Calculated properties

With transition-state theory on optB88-vdW//r2SCAN+rVV10, we obtain for the reaction Ta(NMe2)5 → C10H29N5Ta* + H* (by C-H scission; Ta(NMe2)5 = pentakis(dimethylamido)tantalum) at a full inhibitor layer of (dimethylamino)trimethylsilane (bound by SiMe3(NMe2) → SiC5H14N* + ½ H2; 1.9 per nm²) on clean Ru(0001) surface (cell footprint 1.57 nm², gas pressure set to 10 Pa) (remark: not checked against measurements; an unconfirmed saddle; the inhibitors move aside, over an unknown barrier; with estimated vibrations) an Arrhenius activation energy of the reaction from the adsorbed state at 250 °C of 0.60 eV, a log10[k(250 °C)/s⁻¹] for the adsorbed precursor state reacting of 3.8, a log10(k_rev/s⁻¹) at 250 °C of 12.9 and a log10 of the probability of reaction per gas-surface collision at 250 °C of -9.3.
With HISS, we obtain for a substitutional Au impurity at the Ga site (AuGa) in InGaZnO₄ [P2/m] (cation-ordered cell, M = 0 μB at charge 0, M = 1 μB at charge -1) (remark: such values missed their lab check) a vertical defect-to-conduction-band transition energy, initial charge -1 of 2.38 eV and a vertical emission energy for radiative hole capture at charge state -1 of 1.66 eV.
Calculations on the MnP-type NiSi (110) twin boundary with Mn in place of Si (2.94 solutes per nm² of boundary) with DFT (PBEsol) yield a Mn impurity moment of 3.30 μ_B.
Calculations on gaseous CuCp(C2Me2) (name: (2-butyne)(cyclopentadienyl)copper) with ωB97M-V//ωB97X-D3(BJ) yield a weight of C-centered 2p orbitals in the vertical-ionization hole orbital of 74 %, a weight of Cu-centered 3d orbitals in the vertical-ionization hole orbital of 24 % and an RMS radius of the orbital vacated by vertical ionization of 1.9 angstrom.